DFT (PBEsol) gives substitutional palladium on the nickel site in NiAl (nickel monoaluminide) (No. 221) (remark: not checked against measurements) a formation energy relative to that of Pd's most stable site (extreme Ni-rich limit, where a native defect costs no energy) of 0.10 eV, a formation energy relative to that of Pd's most stable site (extreme Al-rich limit, where a native defect costs no energy) of 0.00 eV and a formation energy relative to that of Pd's most stable site (chemical potentials midway between their two extremes) of 0.00 eV.
DFT (r2SCAN) gives substitutional palladium on the cobalt site in CoSi (cobalt monosilicide) (No. 198) (remark: not checked against measurements) a formation energy relative to that of Pd's most stable site (extreme Co-rich limit, where a native defect costs no energy) of 0.27 eV, a formation energy relative to that of Pd's most stable site (extreme Si-rich limit, where a native defect costs no energy) of 0.00 eV and a formation energy relative to that of Pd's most stable site (chemical potentials midway between their two extremes) of 0.00 eV.